compound & space group & theory & r²SCAN bandgap including SOC [eV] \\
\hline
Ca$_3$PN & No. 221 & r2SCAN with spin–orbit coupling & 1.13 \\
KLiSi$_2$O$_5$ & No. 4 & r2SCAN with spin–orbit coupling & 5.55 \\
hexagonal Cs1 O7 Sb1 Zn4 & #186 & r2SCAN with spin–orbit coupling & 1.58 \\
C$_6$H$_8$N$_{10}$S$_2$Zn & No. 2 & r2SCAN with spin–orbit coupling & 3.66 \\